{"compound": "Cs₃TiCl₄F₂", "space_group": "I4/mmm", "method": "GGA-PBE", "energy of formation [eV/atom]": -2.3}
{"compound": "ZrP2O7", "space_group": "R-3", "method": "r²SCAN+U", "density [g/cm³]": 2.76, "measured": "ZrP2O7 (cubic, Pa-3): density 3.135 g/cm³"}